At the r2SCAN+D3(BJ) level, CsRbNa$_2$S$_2$ (cesium rubidium sodium sulfide) (space group P4mm, no. 99) shows an orientationally averaged electronic relative permittivity ε$_r$,∞ of 3.464, a directionally averaged long-wavelength refractive index of 1.861 and a Δn (n$_e$ − n$_o$) of 0.006.
According to r²SCAN, MgBeGe$_2$P$_4$ (space group I-4, no. 82) has an orientationally averaged electronic relative permittivity ε$_r$,∞ of 9.219 and a directionally averaged long-wavelength refractive index of 3.036.
According to GGA-PBEsol, BeZn$_3$S$_4$ (beryllium zinc sulfide) (space group P-43m, no. 215) has an orientationally averaged electronic relative permittivity ε$_r$,∞ of 5.911, a directionally averaged long-wavelength refractive index of 2.431 and a Δn (n$_e$ − n$_o$) of 0.000.
At the GGA-PBEsol level, PbBeZn$_2$S$_4$ (lead beryllium zinc sulfide) (space group P3m1, no. 156) (remark: doubtful) shows an orientationally averaged electronic relative permittivity ε$_r$,∞ of 7.378 and a directionally averaged long-wavelength refractive index of 2.716.
At the r²SCAN level, BaY2O4 (space group Fd-3m) shows an orientationally averaged electronic relative permittivity ε$_r$,∞ of 3.651, a directionally averaged long-wavelength refractive index of 1.911 and a Δn (n$_e$ − n$_o$) of 0.000.
At the AM05 level, β-NaFeO2-type MgSiN$_2$ shows an orientationally averaged electronic relative permittivity ε$_r$,∞ of 4.339 and a directionally averaged long-wavelength refractive index of 2.083.
At the LDA level, Ba$_2$SrSO$_6$ (space group Fm-3m, no. 225) shows an orientationally averaged electronic relative permittivity ε$_r$,∞ of 4.167, a directionally averaged long-wavelength refractive index of 2.041 and a Δn (n$_e$ − n$_o$) of 0.000.
At the r2SCAN+D4 level, Cs$_3$RbCu$_2$P$_2$ (cesium rubidium copper phosphide) (space group Pm, no. 6) (-1.2% (100) biaxial strain) (remark: doubtful) shows an orientationally averaged electronic relative permittivity ε$_r$,∞ of 6.117 and a directionally averaged long-wavelength refractive index of 2.473.